[HISS] N on O's site near the interface of amorphous SiO₂ on amorphous InGaZnO₄ (model 2), distance from interface 1 into the amorphous InGaZnO₄: 6.4 Å (remark: one site in one model; shallow levels aren't counted; includes a wider rearrangement of the stack; a more oxidized form may be more stable): stable charge with the Fermi level at the VBM of amorphous InGaZnO4 = 5 e